crystal  space group  system  theory  result
Al6N5P  Cm  on the lattice of Ga6N5P  DFT-HSE06  calculated direct band gap 1.307 eV
BiYSbO4Br  I4/mmm  -  DFT-PBEsol  unit cell dimension a 5.401 Å; c-axis length 17.95 Å; calculated density 7.148 g cm⁻³; mean nearest-neighbor separation 2.320 Å; smallest first-neighbour distance of yttrium 2.354 Å; maximum first-shell bond length around yttrium 2.354 Å
Pt3Pd  Fm-3m  -  PET-OMat-S (machine-learned potential)  volume 15.6 Å^3/atom
layered NbLiO2  -  +3% biaxial strain in the (0001) plane, other dimensions held  DFT (LDA)  reciprocal of the direction-averaged inverse hole effective mass 0.573 m₀
Hg6SeTe5  P2/m  -  DFT-PBEsol  N(E) within ~0.4 eV of EF 0.412 states/eV per atom
Al5GaN6  Amm2  -  PET-MAD-S 1.6 (machine-learned potential)  ΔEf -1.35 eV/atom
Al3P2As  P3m1  -  PBE+D3  conduction-band effective mass 0.33 m₀
β-MgH2  Pa-3  -  DFT-PBEsol  relative total energy (Pbcn phase taken as zero) 19.83 meV atom⁻¹